Calculated properties

| crystal | space group | method | calculated band-gap energy [eV] |
|---|---|---|---|
| BiK3O3 | I-43m, cubic | HSE06 | 4.07 |